Simulation summary

Y5O [R-3m, no. 166] was studied in DFT-LDA, where its density of states within about 0.2 eV of the Fermi level equals 0.964 states/eV per atom.
Within DFT (PBEsol), ZnAu [P4/mmm, no. 123] (in the unit cell of TaAu) is found to have a density of states within about 0.2 eV of the Fermi level of 0.308 states/eV per atom, a mean Fermi velocity of 11.46 10⁵ m/s, a shear modulus (Hill average) of 11.74 GPa, a Young's modulus (Hill average) of 33.53 GPa, an elastic constant C11 of 126.7 GPa and an elastic constant C12 of 63.41 GPa.
Within DFT (PBEsol), Sc4SnSbTe2 [P2/m, no. 10] is found to have a density of states within about 0.2 eV of the Fermi level of 0.344 states/eV per atom.
Pd7Ag [Fm-3m, no. 225] was studied in HSE06 hybrid DFT, where its density of states within about 0.2 eV of the Fermi level equals 1.335 states/eV per atom, its shear modulus (Hill average) equals 29.25 GPa, its Young's modulus (Hill average) equals 82.73 GPa, its elastic constant C11 equals 184.6 GPa, its elastic constant C12 equals 148.1 GPa and its elastic constant C44 equals 40.11 GPa.
Within DFT (PBEsol), ordered Hf0.5Ti0.5F3 [Fm-3m, no. 225] is found to have a density of states within about 0.2 eV of the Fermi level of 0.681 states/eV per atom, a spin polarisation near the Fermi level of 100 % and a largest spin moment on one atom of 1.345 μB.
Within MS1, La3Au2 [I4/mmm, no. 139] is found to have a density of states within about 0.2 eV of the Fermi level of 0.843 states/eV per atom.
Lu5Se4S [I4/mmm] (-3% biaxial strain in the (001) plane, other dimensions held) was studied in DFT (PBEsol), where its density of states within about 0.2 eV of the Fermi level equals 0.329 states/eV per atom, its energy relative to the unstrained cell equals 31.34 meV/atom and its mean in-plane stress, positive in tension equals -8.605 GPa.
Within DFT (PBEsol), Sr2Rh4CuSb3 [P-4m2, no. 115] is found to have a density of states within about 0.2 eV of the Fermi level of 0.643 states/eV per atom.
Ru2Ag2Co [R3m] was studied in BEEF-vdW, where its density of states within about 0.2 eV of the Fermi level equals 0.940 states/eV per atom, its spin polarisation near the Fermi level equals -10.27 % and its largest spin moment on one atom equals 1.565 μB.
Ta5Ag3 [C2/m, no. 12] (under biaxial strain of -0.8% in the (010) plane) was studied in DFT-LDA, where its density of states within about 0.2 eV of the Fermi level equals 0.859 states/eV per atom.
V2PdAg [P4/mmm, no. 123] was studied in DFT-LDA, where its density of states within about 0.2 eV of the Fermi level equals 1.013 states/eV per atom and its mean Fermi velocity equals 3.001 10⁵ m/s.
NbAuMg [P63/mmc] was studied in HISS, where its density of states within about 0.2 eV of the Fermi level equals 0.434 states/eV per atom.
Within r2SCAN meta-GGA, Mg2Al [C2/c] is found to have a density of states within about 0.2 eV of the Fermi level of 0.418 states/eV per atom, a shear modulus (Hill average) of 15.14 GPa, a Young's modulus (Hill average) of 41.35 GPa, a Poisson's ratio (Hill average) of 0.365, a longitudinal speed of sound in a polycrystal of 5.840 km/s and a transverse speed of sound in a polycrystal of 2.689 km/s.
Within r2SCAN meta-GGA, WC-type ZrTe (-1.2% [11-20] uniaxial strain) is found to have a density of states within about 0.2 eV of the Fermi level of 0.140 states/eV per atom, an energy relative to the unstrained cell of 1.085 meV/atom and a uniaxial stress, positive in tension of -1.215 GPa.
A15 V3Pd was studied in HSE06 hybrid DFT, where its density of states within about 0.2 eV of the Fermi level equals 1.131 states/eV per atom.
CoNi5Ir [I4mm] was studied in WC, where its density of states within about 0.2 eV of the Fermi level equals 1.545 states/eV per atom, its spin polarisation near the Fermi level equals -54.79 % and its largest spin moment on one atom equals 1.787 μB.